Calculated properties

Pa2Sc6C7 (Fm-3m) by r²SCAN (remark: the magnetic order is undecided) => magnetic moment 0.13 μB per atom
LaSbS3 (Pnma) by r²SCAN => volume 25.1 Å³ per atom